DFT results

a free-standing (111) film of 4 cation layers cut from non-polar orthorhombic (Pbcn) ZrO2, indexed on a 5.0 × 5.6 × 5.2 Å cell, bare by one-shot HSE06 on r²SCAN+rVV10 orbitals and geometries (remark: this method missed its lab check; the Pbcn crystal isn't quite a minimum; it may have no barrier to the lower form; only metastable; the k-mesh can miss a band edge) => IP (bulk VBM, average of both sides) 8.27 eV